| compound | case | functional | remark | binding energy E$_b$ of the arsenic 3d5/2 level with respect to the vacuum level of the surface without adsorbates (calibrated to one measured line) [eV] |
|---|---|---|---|---|
| bare, unpassivated (110) GaAs | surface As atom (bonded to 3 Ga, and to Zn of the adsorbate; 0.2 Å below the adsorbate-free surface's top heavy atom) beside reacted ZnEt2 (split into C2H5Zn (on As) and C2H5 (on Ga)), adsorption density 0.74 nm⁻² | HSE06 ΔSCF on r2SCAN+rVV10 geometries | its lab check passed, but had no case like this; its calibration, in a metal, may not carry over; other products may be lower | 45.82 |